- Pt2Si [I4/mmm], free-standing wire, 0.92 nm across and running along [110],, 24 atoms per repeat, as Pt16Si8, 300 K, current along the wire: PBEsol on rescaled r2SCAN geometries (remark: not checked against measurements; very sensitive to the Fermi level) ballistic conductance 1.34 G₀, ballistic conductance per cross-sectional area 0.157 ×10¹⁵ S/m², ratio to the bulk's ballistic conductance per area 0.290, ratio to the bulk's conductivity (at the same constant relaxation time) 0.0889
- (101) surface of α-cristobalite SiO2 with 4.9 Q³ silanols per nm², reaction O-Zr(NEtMe)3* + H2O + H2O → O-Zr(NEtMe)2(OH)* + HNEtMe + H2O (co-reactant's ligand exchange; following O-H* + Zr(NEtMe)4 → O-Zr(NEtMe)3* + HNEtMe; the grafted Zr is bonded to one O and one OH of the surface), 1.63 nm² cell: RPBE//r2SCAN+rVV10 (remark: not checked against measurements) co-adsorption energy of both molecules before reaction (negative if bound) -0.60 eV, reaction energy (from the separated reactants to the separated products, at the best site found) -1.23 eV
- InP, Rh on the In site, charge +2: r2SCAN meta-GGA (remark: such values missed their lab check, which had only other elements; one k-point can split like atoms by about 0.3 eV) initial-state P 2p binding-energy shift from the perfect crystal (mean over 4 atoms 2.3 Å from the defect's centre) 1.15 eV, initial-state In 3d binding-energy shift from the perfect crystal (mean over 11 atoms 4.1 Å from the defect's centre) 0.50 eV
- 4H-SiC, interstitial C neighboring S on the C site, on the hexagonal site of C, net spin 0 μB at charge 0 and 1 μB at charge -1: HISS (remark: it has rearranged away from the named sites; this method missed its lab check) transition level above valence band (0/-1) 3.45 eV, transition level below conduction band (0/-1) 0.23 eV
- amorphous InGaZnO4 generated with a cooling rate of 3 K/ps, O atom (of a hydroxyl; neighbours Ga at 1.94 Å (which has 5 O), In at 2.29 Å (6 O), In at 2.62 Å (6 O); H at 0.972 Å; 0.97 Å from the defect) at interstitial H (charge +1; as a hydroxyl; nearest metals Ga at 2.5 Å, In at 2.7 Å, Ga at 2.9 Å, In at 3.1 Å and Zn at 3.1 Å): r2SCAN meta-GGA (remark: such values missed their lab check; a learned potential made the glass; the sign means little, as η is near 1) quadrupole coupling C_Q of ¹⁷O 6.67 MHz, field-gradient asymmetry η 0.98
- Re [P6_3/mmc], N at a vacancy trap site, N next to 5 Re: r2SCAN meta-GGA shortest N-Re distance 2.02 Å, distance of N from the nearest ideal Re site (a vacated one) 1.85 Å
- the second transition state in the aqueous cleavage of the Si-C bond of Si(OH)F2-CH2SiH3 (a cluster model of SiC or SiCO) by two HF, 3 further explicit waters, etchant at 1 mol/L, its parts already together, associative path; at this point: Si-F forms and H transfer: B3LYP-D4/C-PCM Si-C distance (bond to the leaving group) 1.887 Å, magnitude of the imaginary frequency 223 cm-1, Si-F distance (forming bond) 2.110 Å, angle between the forming bond and the bond to the leaving group 179 degrees
- Pt at the coincidence interface of Cu(111) with N-terminated WC-type TaN(0001), substituting on the most compressed Cu site, one solute atom per 0.66 nm², matched at 4:3 surface cells, rotated by 30°, TaN strained by -0.6% and -0.6%: r2SCAN meta-GGA (remark: not checked against measurements; an idealized interface, with no sites tried inside the TaN) segregation energy from a substitutional site in bulk Cu (negative if bound) 0.69 eV